RuO4 in I-42m, 1.5 GPa | LDA | lowest q = 0 optical phonon frequency ν_opt (minus sign if imaginary): 124.4 1/cm